First-principles data

DFT-LDA gives NaSr2AgCl6 (R3, No. 146) (remark: doubtful: it includes the strain energy of another functional's geometry) a formation energy from the elements of -2.06 eV atom⁻¹.
LAK gives Hf2SnVO8 (Cmm2, No. 35) (remark: doubtful: it includes the strain energy of another functional's geometry) a formation energy from the elements of -3.11 eV atom⁻¹.
SG4 predicts that Ba2BN2Br (R-3m, No. 166) has a formation energy from the elements of -1.37 eV atom⁻¹.
revTPSS predicts that HfWGe2Si2 (P4mm) has a formation energy from the elements of -0.39 eV atom⁻¹.
vdW-DF-cx predicts that YSc3Ag4 (Im-3m, No. 229) (remark: doubtful: it includes the strain energy of another functional's geometry) has a formation energy from the elements of -0.31 eV atom⁻¹.
r2SCAN meta-GGA predicts that Ca2Mn3As2O2 (I-4m2, No. 119) has a formation energy from the elements of -1.67 eV atom⁻¹.
rVV10 predicts that H4SnNBr3 (R3, No. 146) (remark: doubtful: it includes the strain energy of another functional's geometry) has a formation energy from the elements of -0.73 eV atom⁻¹.
DFT-LDA predicts that In2SeBr4 (I4/mmm, No. 139) has a formation energy from the elements of -0.60 eV atom⁻¹.
OFR2 gives MgCuP (F-43m, No. 216) a formation energy from the elements of -0.40 eV atom⁻¹.
r2SCAN meta-GGA gives CsAu3Te2 (P-3m1, No. 164) (remark: doubtful: it relaxed to a cell whose proportions differ from the given one's by over 8%) a formation energy from the elements of -0.46 eV atom⁻¹.
MS1 predicts that Na4Au2PSb (Amm2) (remark: doubtful: it includes the strain energy of another functional's geometry) has a formation energy from the elements of -0.50 eV atom⁻¹.
DFT (PBEsol) gives CaMoN2 (P6_3/mmc, No. 194) a formation energy from the elements of -1.09 eV atom⁻¹.
SCAN+rVV10 predicts that Ba2YAlO5 (Imma, No. 74) (remark: doubtful: it includes the strain energy of another functional's geometry) has a formation energy from the elements of -3.46 eV atom⁻¹.
DFT-LDA gives Mg2CdZnO4 (P-4m2, No. 115) a formation energy from the elements of -2.22 eV atom⁻¹.
r2SCAN meta-GGA predicts that Ga5AlP4As2 (Pmm2, No. 25) has a formation energy from the elements of -0.53 eV atom⁻¹.
r2SCAN meta-GGA predicts that TiV2Si6 (C222) has a formation energy from the elements of -0.48 eV atom⁻¹.
SevenNet-l3i5 (machine-learned potential) gives Ti5NbAl2C4 (P3m1, No. 156) a formation energy from the elements of -0.80 eV atom⁻¹.
rVV10 predicts that Sb4SeS (P-1) has a formation energy from the elements of -0.04 eV atom⁻¹.
DFT (PBEsol) predicts that La2AsTe (R-3m, No. 166) has a formation energy from the elements of -1.63 eV atom⁻¹.
rMS-RPBEl gives BaAu2 (P6/mmm, No. 191) a formation energy from the elements of -0.74 eV atom⁻¹.
r2SCAN+rVV10+SOC predicts that BaMgTl2Cl6 (R-3, No. 148) has a formation energy from the elements of -1.97 eV atom⁻¹.
r2SCAN meta-GGA gives Ba2SrCaTe4 (Cmmm, No. 65) a formation energy from the elements of -2.00 eV atom⁻¹.
DFT (PBEsol) predicts that Lu4InGaN6 (P2/m, No. 10) has a formation energy from the elements of -1.23 eV atom⁻¹.
optPBE-vdW gives Ti2V2CN3 (Cmmm) a formation energy from the elements of -1.34 eV atom⁻¹.
r2SCAN+D4 gives Al7As4Sb3 (R3m, No. 160) (remark: doubtful: it includes the strain energy of another functional's geometry) a formation energy from the elements of -0.40 eV atom⁻¹.
DFT-LDA gives Na2Be2SbAs (P-6m2, No. 187) (superlattice, 1/1 stacking) a formation energy from the elements of -0.25 eV atom⁻¹.
revTPSS gives Bi2OSe2 (Cmc2_1, No. 36) (remark: doubtful: it includes the strain energy of another functional's geometry) a formation energy from the elements of -0.68 eV atom⁻¹.
PET-OMat-S (machine-learned potential) predicts that La2Au (P-3m1, No. 164) has a formation energy from the elements of -0.41 eV atom⁻¹.
BEEF-vdW gives ScAsTe (P4/nmm, No. 129) a formation energy from the elements of -0.93 eV atom⁻¹.
HSE06 hybrid DFT predicts that Pd3CuSn2 (P4/mmm, No. 123) has a formation energy from the elements of -0.47 eV atom⁻¹.
r2SCAN+SOC predicts that ZrIrGa5 (P4/mmm, No. 123) has a formation energy from the elements of -0.51 eV atom⁻¹.
optB88-vdW predicts that Sn4Pb (I4/m, No. 87) has a formation energy from the elements of 0.11 eV atom⁻¹.